vdW-DF-cx predicts that Co3Ni2 [P4/mmm] (remark: doubtful: it includes the strain energy of another functional's geometry) has an E_f of 0.01 eV/atom.